LAK on r²SCAN geometries predicts that an O atom (bonded to 2 Ga and 1 Zn; 2.62 Å from the defect) at interstitial H (charge -1; as H on metal; nearest metals Ga at 1.8 Å, Zn at 1.8 Å, Zn at 2.8 Å, In at 2.9 Å and Ga at 3.1 Å) in amorphous 1:3:2 indium-gallium-zinc oxide (remark: such values missed their lab check; a learned potential made the glass; usually not the lowest form at this charge) has a C_Q (e²qQ/h) of ¹⁷O of 4.30 MHz. r²SCAN+rVV10 predicts that the band of the Si-O stretch of OH bonded to Si (mixed with the motion of the slab's own bonds; 3 modes per cell) at the reacting site after the step O-H* + SiMe3(NMe2) → O-SiMe3* + HNMe2 on (101) surface of α-cristobalite SiO2 with 4.9 Q³ silanols/nm² (1.6 nm² cell) (remark: not checked against measurements; the product may have lower forms) has an IIR per cell (E ⊥ surface) of 52 km/mol. DFT (PBEsol) predicts that Ni at the Ru(0001)/N-terminated WC-type TaN(0001) coincidence interface (one solute atom per 1.01 nm², matched at 16:13 surface cells, rotated by 13.9°, TaN strained by 2.2% and 2.2%) (remark: the same calculation in r2SCAN missed its lab check; an idealized interface, with no sites tried inside the TaN; the fracture surfaces are metastable) has a ΔW_sep per solute atom (Rice-Wang), solute on the TaN fracture surface, negative for embrittlement of 0.10 eV. r²SCAN+rVV10 + harmonic transition-state theory on rescaled r²SCAN geometries and vibrations gives interstitial Cl diffusion in MoSi2 (#139) (on the way Cl takes a site of Si and pushes that atom out, in the fastest direction, within the (001) plane) (remark: not checked against measurements; one saddle of the network is mostly a move of host atoms, with an assumed prefactor; most of the impurity would be trapped at vacancies, so a measured diffusivity would be lower) a log10 of the diffusion coefficient in m²/s at 100 °C of -23.5, a log10 of the diffusion coefficient in m²/s at 400 °C of -16.0, a log10 of the diffusion coefficient in m²/s at 800 °C of -12.6, an activation energy for diffusion from the Arrhenius slope at 400 °C of 1.23 eV and a log10 of the diffusion pre-exponential factor D0 (m²/s) at 400 °C of -6.8. DD-r²SCAN predicts that a complex of a N self-interstitial and Al-site Zr (N(i)–Zr(Al)) in wurtzite AlN (in its lowest form at each charge) (remark: not checked against measurements) has a relaxation volume for q = -2, EF at the VBM of 17.8 Å³, a relaxation volume in charge state -2 with the Fermi level at the conduction band minimum of 3.8 Å³, a sensitivity of the defect formation energy to biaxial tensile strain in the (001) plane, charge state -2, electron chemical potential at the VBM of -705 meV/%, a strain sensitivity of the defect formation energy under [100] uniaxial tensile stress, signed minimum over orientations (q = -2, Fermi level at VBM) of -279 meV/% and a max ∂E_form/∂ε for [100] uniaxial stress, tension positive, maximum taken over orientations, charge state q = -2, εF = VBM of -196 meV/%. TASK on r²SCAN geometries predicts that B-doped InSb (F-43m, 4.5×10²⁰ cm⁻³, 3.12% of In sites substituted) (periodic array of neutral dopants, at the undoped r2SCAN+rVV10 lattice, no spin-orbit coupling) (remark: not checked against measurements) has a host-band free-carrier count per dopant of 0.00. B3LYP-D4/C-PCM predicts that F⁻-induced Sc–O bond scission in the Sc2O3 model cluster Sc(OH)F(H2O)-OSc(OH)2(H2O) in water (3 further explicit waters, etchant at 1 mol/L, a path on which the metal first binds the new group) (remark: this method missed its lab check; the metal has fewer neighbors than in many solids, so may react far more easily than its film; the metal may hold too few waters; ωB97M-V's barriers on metals are below measured ones; forms with a further bridge, which can be much lower, were left out) has a Gibbs free energy increase at 25 °C between the two points that define the ωB97M-V barrier of 44.9 kJ mol⁻¹. r²SCAN with half a core hole gives an O atom (neighbours Zn at 1.93 Å (which has 4 O), In at 2.11 Å (6 O), In at 2.15 Å (5 O), In at 2.53 Å (4 O); 3.1 Å from the defect) at an O vacancy (charge 0; the missing O was bonded to 4 In; nearest metals In at 1.8 Å, In at 2.1 Å, In at 2.2 Å, In at 2.8 Å and In at 3.5 Å) in amorphous 4:1:1 indium-gallium-zinc oxide (remark: such values missed their lab check; a learned potential made the glass; includes a lasting rearrangement of the glass) an oxygen K-edge absorption threshold shift ΔE relative to the same atom in the absence of the defect of -1.04 eV and an O K-edge absorption centroid shift relative to the same atom without the defect of -0.31 eV. HISS gives Ga on Zr's site in monoclinic ZrO2 (P21/c) (net spin 3 μB at charge +2 and 2 μB at charge +1) (remark: the same atoms are lower as another defect; the host also self-traps holes; such values missed their lab check) a vertical photoionisation energy for hole release from charge state +2 of 2.16 eV. r²SCAN+rVV10//rev-vdW-DF2 predicts that CH2CCHC adsorbed on the Si-terminated HfSi(210) surface (b < c < a) (remark: the same calculation in rev-vdW-DF2 missed its lab check) has a reaction energy of formation from gaseous CH4 and gaseous H2 of 4.80 eV. ωB97X-D3(BJ) gives the product complex of the gas-phase reaction Si(CH3)2(N(CH3)2)2 + Si(OH)3(Si(OH)3) → Si(CH3)2(N(CH3)2)(Si(OH)3) + Si(OH)3(N(CH3)2) (singlet; second reactant: a molecular model of an oxygen vacancy, which is an Si-Si bond; surface modeled: silica) a r_Si–N (bond cleaved in the reaction) of 4.86 Å, a Si-N MBO (bond broken on reaction) of 0.00, a Si···Si separation for the bond broken by the reaction of 4.08 Å, a Mayer bond index of the scissile Si–Si bond of 0.00, an internuclear distance R(Si–Si) of the bond created by the reaction of 2.33 Å and a Si–Si Mayer bond order (bond formed in the reaction) of 0.89. r²SCAN+rVV10 gives the reaction Mn* + 2 Cl* + HI(g) → Mn vacancy + MnClI(g) + HCl(g) at a top Mn atom (originally bonded to 5 Cl) on MnCl2(10-14) surface (1.58 nm² cell) (remark: this method missed its lab check on which materials etch) an overall ΔE per removed atom of 2.70 eV. DD-PBE0 on HSE06 geometries gives a complex of Sn-site Sb and Sn-site Ga (Sb(Sn)–Ga(Sn)) in cassiterite (SnO2) (charge +1, spin 1/2, about Cs symmetry, nucleus: Sn with 6 O at 2.03 to 2.21 Å, 2.21 Å from the atom with the most spin) (remark: the isotropic part lacks core polarization) an a_iso(¹¹⁹Sn) of 96.6 MHz and an anisotropic ¹¹⁹Sn hyperfine coupling constant b (A∥ = a + 2b) of 5.86 MHz. optB86b-vdW gives a bilayer of GaSe-type GaInS2 (S-In-Ga-S from the bottom) on SnSe2 in AbC CaaC stacking (sites lettered from the bottom, anions in capitals, strained to a common lattice) (remark: not checked against measurements) an electrostatic potential of the top vacuum region relative to the bottom one of 291.7 mV. rev-vdW-DF2 gives the band of the scissor of SiH2 bonded to two O (one mode per cell) at the reacting site after the step O-H* + O-SiH3* → (O)2SiH2* + H2 (earlier: SiH3(NiPr2) binds at O-H and loses NiPr2 as HNiPr2) on a-InGaZnO4 (6.9 OH/nm²) (1.2 nm² cell) (remark: not checked against measurements; one small patch, and a learned potential made the glass; the product may have lower forms) an IIR per cell (E ⊥ surface) of 44 km/mol. binary-encounter-Bethe (BEB) theory on G0W0 levels//ωB97X-D3(BJ) predicts that gaseous TePhCl (name: chloro(phenyl)tellurium) (remark: not checked against measurements) has an electron energy at the ionization cross section maximum of 66 eV. PBEsol ΔSCF on HSE06 geometries gives an O atom (bonded to 1 H at 1.01 Å, 1 Si at 1.71 Å and 1 Zr at 2.25 Å; bonded to the added H; 0.4 Å into the amorphous SiO2 from the interface) at an O vacancy with added 2 H (charge +4; 0.4 Å into the amorphous SiO2 from the interface) in a stack of orthorhombic Hf0.5Zr0.5O2(100) on amorphous SiO2 (remark: atoms' shifts narrowly missed their lab check; one small model of the interface; the alloy is an ordered stand-in; the passivant doesn't stay bonded at the defect; includes this model's interface dipole) an O 1s core-level binding energy shift, referenced to the mean line inside orthorhombic Hf0.5Zr0.5O2 without the defect of 3.35 eV, an O 1s shift, initial-state part, relative to the mean line inside the defect-free orthorhombic Hf0.5Zr0.5O2 of 2.23 eV and a final-state relaxation contribution to the O 1s binding energy shift relative to the average for atoms inside pristine orthorhombic Hf0.5Zr0.5O2 of 1.12 eV. r²SCAN on HSE06 geometries predicts that a complex of a Mg-site vacancy and O-site F (V(Mg)–F(O)) in rock-salt MgO (charge +2, spin 3/2, about C2v symmetry, nucleus: O with 6 Mg at 2.08 to 2.14 Å, 2.93 Å from the atom with the most spin, mean of 4 alike) (remark: HSE06, which gave the structure, may spread the hole too far; in a test radical the isotropic part was over 25% off the all-electron value) has a ¹⁷O hyperfine coupling (Axx + Ayy + Azz)/3 of -1.39 MHz and a ¹⁷O anisotropic hfi parameter (A∥ − a)/2 of -2.14 MHz. hybrid DFT (HSE06) predicts that an O vacancy with added 2 H near the interface of amorphous Al2O3 on ZnO(11-20) (0.5 Å into the amorphous Al2O3 from interface 1) (remark: one site in one model; one charge is only metastable; this method missed its lab check) has an energy of the +2/+1 transition level relative to the valence-band edge of ZnO of 5.67 eV and an energy of the +2/0 transition level relative to the valence-band edge of ZnO of 3.38 eV. LAK on r²SCAN geometries gives a Zn atom (bonded to 4 O at 1.91 to 2.06 Å) in amorphous ternary oxide containing gallium and zinc in a mole ratio of 2 to 1 (defect-free, quenched sample 8) (remark: such values missed their lab check; a learned potential made the glass) a C_Q (e²qQ/h) of ⁶⁷Zn of 37.0 MHz. hybrid DFT (HSE06) predicts that Mg on Al's site next to N on O's site in α-Al2O3 (R-3c) (charge 0, spin 1, about C1 symmetry, nucleus: Mg with 5 O at 1.90 to 2.13 Å and 1 N at 2.30 Å, part of the defect, 2.3 Å from the atom with the most spin) (remark: the isotropic part lacks core polarization) has a principal value of A(²⁵Mg) with the lowest magnitude of -0.31 MHz, a magnesium-25 hyperfine interaction along the principal axis of second-strongest coupling of 1.47 MHz and a ²⁵Mg principal hyperfine coupling constant of largest magnitude of 1.49 MHz. LAK ΔSCF on r²SCAN geometries gives an In atom (neighbours O at 2.07, 2.07, 2.08, 2.13 and 2.23 Å; nearest metal Zn at 3.25 Å; 2.8 Å from the defect) at interstitial H (charge +1; as a hydroxyl; nearest metals Zn at 2.3 Å, In at 2.6 Å, In at 2.7 Å, In at 2.8 Å and In at 3.0 Å) in amorphous ternary oxide containing indium and zinc in a mole ratio of 2 to 1 (remark: not checked against measurements; a learned potential made the glass; without the cell's charged background, about 0.2 eV higher per unit of positive charge) a ΔEB(In 3d) with respect to the pristine-film In average of -0.12 eV. LC-ωPBE-D3(BJ)/SMD//B3LYP-D4 predicts that the Ti–O cleavage reaction Ti(OSiH3)2(OH)–OSiH3 + HF + H3O⁺ in water (titanium silicate cluster model) (3 further explicit waters, etchant at 1 mol/L, its parts already together, a path on which the metal first binds the new group) (remark: this method missed its lab check; the change with temperature is unreliable; the metal has fewer neighbors than in many solids, so may react far more easily than its film; the metal may hold too few waters; ωB97M-V's barriers on metals are below measured ones; forms with a further bridge, which can be much lower, were left out) has a base-10 logarithm of the per-bond Eyring rate in s⁻¹ at 80 °C and a pre-associated etchant concentration of 1 mol L⁻¹ of 7.4. HSE06 on r²SCAN geometries predicts that an In atom (neighbours O at 2.11, 2.12, 2.17, 2.19, 2.21 and 2.25 Å; nearest metal In at 3.05 Å; 3.69 Å from the defect) at an O vacancy (charge +2; the missing O was bonded to 2 In and 2 Ga; nearest metals In at 1.8 Å, Ga at 2.1 Å, In at 2.2 Å, Ga at 2.6 Å and Ga at 3.4 Å) in amorphous In-Ga oxide (In:Ga = 2:1) (remark: such values missed their lab check, which had only other elements; a learned potential made the glass; includes a lasting rearrangement of the glass) has a ¹¹⁵In C_Q of 77 MHz and an electric field gradient asymmetry parameter of 0.86. DFT (r2SCAN) predicts that a complex of a H interstitial and As-site C (H(i)–C(As)) in B3 AlAs (charge -2, C2v symmetry, local vibrational mode: the 12th highest of 14, in a phonon gap) (remark: its lab check passed, but had no case like this) has a harmonic frequency of 269 cm-1 and a harmonic frequency with ¹³C substituted for ¹²C at the defect C atom of 268 cm-1. rev-vdW-DF2 gives the reaction AlCpI2* → AlI2* + (Cp)* on Al/Cu-terminated η2-CuAl(001) (axes b < c < a) an Al-C bond length in the transition state (breaking bond) of 2.53 Å, a modulus of the imaginary harmonic frequency of the transition structure on a rigid slab of 86 cm-1, a transition-state net Bader charge of the adsorbate of -1.23 e and a zero-point energy correction to the forward activation energy of -0.03 eV. rev-vdW-DF2 predicts that Ru(hfac)2(CO)2 adsorbed on Ru(0001) precovered with 13.2 Al per nm² (1.59 nm² cell, hfac: hexafluoroacetylacetonate) (remark: the surface itself rearranges; an adsorbed state may be short-lived; the search may have missed a lower arrangement of the layer) has a sum of net atomic Bader charges over the adsorbate of -3.71 e, a work-function difference between the surface with and without the adsorbate of 0.56 eV and a maximum harmonic vibrational wavenumber of the adsorbate of 3158 cm-1. LC-ωPBE-D3(BJ)/SMD//B3LYP-D4 gives Ge-O bond breaking by acid hydrolysis (H3O⁺, aqueous) in the Ge(SiH3)3-OH cluster model of SiGe (3 further explicit waters, etchant at 1 mol/L, associative path) (remark: this method missed its lab check; the change with temperature is unreliable) a base-10 logarithm of the per-bond Eyring rate in s⁻¹ at 80 °C and an etchant concentration of 1 mol L⁻¹ of 6.0 and a base-10 logarithm of the per-bond Eyring rate in s⁻¹ at 160 °C and an etchant concentration of 1 mol L⁻¹ of 5.6. r²SCAN on HSE06 geometries predicts that a complex of C-site O and Si-site Al (O(C)–Al(Si)) in 4H-SiC (4H polytype, charge 0, spin 1/2, on the hexagonal site of C and the quasi-cubic site of Si, about C1 symmetry, nucleus: Al with 1 O at 1.94 Å and 3 C at 1.95 to 1.97 Å, part of the defect, 3.31 Å from the atom with the most spin) (remark: the isotropic part lacks core polarization) has an isotropic component of the aluminum-27 hyperfine interaction of 3.03 MHz and an axial part b of the aluminum-27 hyperfine interaction (A∥ = A_iso + 2b) of 1.56 MHz. TASK on r²SCAN geometries gives GaN (space group P63mc) doped with 2.7×10²¹ cm⁻³ Hf (6.25% of the Ga sublattice) (periodic array of neutral dopants, at the undoped r2SCAN lattice, no spin-orbit coupling) (remark: not checked against measurements) a penetration of the Fermi level into the conduction band of the impurity-free host with as many electrons in a uniform positive background of 1.920 eV. HSE06 on r²SCAN geometries gives the recoil ejection of H from the surface of HBr-modified monoclinic HfO2(-111) (0.8 HBr/nm², starting from the bare surface) (kick along the outward normal to the H atom, which has 1 H-O bond to the surface and lies 0.39 Å below the highest atom, 1.31 nm² cell at 0 K) (remark: not checked against measurements) an unrelaxed binding energy of H (cost of removal as a neutral atom, all atoms fixed) of 5.28 eV. harmonic transition-state theory on optB88-vdW//rev-vdW-DF2 gives the reaction Al(Me-amd)(CH3)2* → Al(CH3)2* + Me-amd* on Cu(111) (Me-amd: N,N'-dimethylacetamidinate) (remark: the same calculation in rev-vdW-DF2 missed its lab check on barriers) a log10 of the reactive sticking coefficient at 300 °C of -1.6.